DFT results

boron interstitial impurity at the (101) twin interface in MnP-type NiSi, site of lowest segregation energy, one solute atom per 1.01 nm² / r²SCAN / shortest B–Ni interatomic distance involving the solute 2.02 Å / shortest B–Si interatomic distance involving the solute 2.14 Å / Bader charge of the B solute -0.51 e / boron solute atomic volume from Voronoi analysis 9.1 Å3
interstitial boron at the Σ3 (112)[1-10] symmetric tilt GB in NiAl (CsCl structure type), site of lowest segregation energy, one solute atom per 0.80 nm² / r²SCAN / shortest B–Ni interatomic distance involving the solute 1.88 Å / shortest B–Al interatomic distance involving the solute 2.14 Å / Bader charge of the B solute -1.47 e / boron solute atomic volume from Voronoi analysis 8.1 Å3